First-principles data

| formula | case | method | average Bader charge of O [e] |
|---|---|---|---|
| ZrO2 in the tetragonal P42/nmc structure with Ga replacing 6.25% of the cations, charge-balanced by vacancies on 1.56% of the O sites | epitaxial constraint: polar phase (001), biaxial strain -2%, orientation of lowest energy for this phase, 1 SQS, Zr30Ga2O63 | r2SCAN+rVV10 | -1.34 |
| polar orthorhombic Pca21 phase of HfO2 in which lanthanum replaces 6.25% of the cations, filling consecutive cation planes normal to c one at a time, and 1.56% of the oxygen atoms are removed for charge balance | fully relaxed Hf30La2O63 supercell | r2SCAN+rVV10 | -1.37 |